Calculated properties

| compound | space group | method | energy separation ΔE to the next valence band [eV] |
|---|---|---|---|
| Na2ZnSiO4 | Pc | DFT (r2SCAN) | 0.00 |
| O5S2Sm2Ti2 | I4/mmm, tetragonal | DFT (r2SCAN) | 0.00 |